Within GGA-PBEsol, ordered Sn<sub>0.1</sub>Ge<sub>0.3</sub>Si<sub>0.6</sub> (Imm2) is found to have a cell volume per atom of 22.0 Å³ per atom.